With ωB97M-V//PBE0-D3(BJ), we obtain for gaseous Ru(iPr-amd)2(CO)2 (iPr-amd: N,N'-diisopropylacetamidinato) a spin multiplicity of the ground state of 1.
With ωB97M-V//ωB97X-D3(BJ), we obtain for gaseous Rh(NH2)⁻ (anion of: amidorhodium) (remark: spin-contaminated) a ground-state multiplicity of 2.
Calculations on gaseous ReH2⁺ (cation of: rhenium dihydride) with ωB97M-V//ωB97X-D3(BJ) yield a ground-state multiplicity of 5.
Calculations on gaseous Sn(OtBu)⁻ (anion of: (tert-butoxo)tin) with ωB97M-V//ωB97X-D3(BJ) yield a ground-state multiplicity of 3.
Calculations on gaseous Cr(C2Me2)(CO)5 (C2Me2: 2-butyne) with ωB97M-V//PBE0-D3(BJ) yield a spin multiplicity of the ground state of 1.
Calculations on gaseous Zn(NCO)⁺ (cation of: (isocyanato)zinc) with ωB97M-V//ωB97X-D3(BJ) yield a ground-state multiplicity of 1.
With ωB97M-V//ωB97X-D3(BJ), we obtain for gaseous RuO2H⁺ (rearranged, cation of: hydridodioxoruthenium) a ground-state multiplicity of 3.
Calculations on gaseous Ru(dmae)2 (dmae: 2-dimethylaminoethoxo) with ωB97M-V//PBE0-D3(BJ) (remark: a ground state's spin is unsure) yield a spin multiplicity of the ground state of 3.
Calculations on gaseous W(SiH2Cl)Cl4 with ωB97M-V//ωB97X-D3(BJ) yield a ground-state multiplicity of 2.
With ωB97M-V//ωB97X-D3(BJ), we obtain for gaseous Ru(dmae)⁺ (cation of: (2-dimethylaminoethoxo)ruthenium) a ground-state multiplicity of 3.
Calculations on gaseous NHiPr⁺ (rearranged, cation of: isopropylaminyl radical) with ωB97M-V//ωB97X-D3(BJ) yield a ground-state multiplicity of 1.
With ωB97M-V//ωB97X-D3(BJ), we obtain for gaseous CrOCl2 a ground-state multiplicity of 3.
With ωB97M-V//ωB97X-D3(BJ), we obtain for gaseous Si(OtBu)⁻ (anion of: (tert-butoxo)silicon) a ground-state multiplicity of 3.
Calculations on gaseous IrO(OH)⁻ (anion of: hydroxooxoiridium) with ωB97M-V//ωB97X-D3(BJ) yield a ground-state multiplicity of 2.
With ωB97M-V//ωB97X-D3(BJ), we obtain for gaseous V(OH)2 (name: dihydroxovanadium) a ground-state multiplicity of 4.
Calculations on gaseous CoI with ωB97M-V//PBE0-D3(BJ) (remark: spin-orbit coupling is treated only roughly) yield a spin multiplicity of the ground state of 3.